Calculated properties

Within PBE0-D3(BJ)//ωB97X-D3(BJ), the gas-phase dissociation SbH2Et → SbHEt + H (remark: not checked against measurements) is found to have a D_0 of 2.73 eV. An O atom (bonded to 2 Ga and 1 Zn; to 3 Ga and 1 Zn without the defect; 3.09 Å from the defect) at an O vacancy holding two H (charge +2; as one H on metal and a hydroxyl; the missing O was bonded to 2 In and 1 Ga; nearest metals Ga at 1.9 Å, In at 2.0 Å, In at 2.3 Å, Ga at 3.3 Å and Zn at 3.6 Å) in amorphous InGaZnO4 (cooled at 3 K/ps) was studied in r²SCAN (remark: not checked against measurements; a learned potential made the glass; without the cell's charged background, about 0.2 eV higher per unit of positive charge; with the core hole its sign may differ), where its initial-state O 1s core-level binding energy shift relative to the O average in the defect-free film equals 0.49 eV and its initial-state ΔBE(O 1s) vs. the same atom without the defect equals -0.07 eV. the saddle-point configuration for an inward H hop at the Mo(110) surface (the most weakly bound atom of an adsorbed layer of 14.3 H atoms/nm² (8 per cell), with the others left on the surface, between its most stable site on the surface and that up to 2.15 Å deep) was studied in rev-vdW-DF2 (remark: the saddle leads to a state with another adatom moved), where its greatest distance moved by a host atom under the combined influence of the cell's H atoms equals 0.21 Å and its elastic energy stored in the cell's host lattice by all its hydrogen atoms equals 0.49 eV. A self-supporting film (orientation (010), thickness 0.62 nm) of TiSi$_{2}$ (Fddd) (with a the shortest axis and c the longest, 9 atomic layers, both faces Si-terminated and cut 0.72 Å above the next Ti layer, with 4.9 Cl atoms/nm² adsorbed in an ordered layer on the top face) was studied in RPBE on rescaled r²SCAN geometries, where its Fermi-level DOS normalized per conductor atom equals 0.356 states/(eV atom).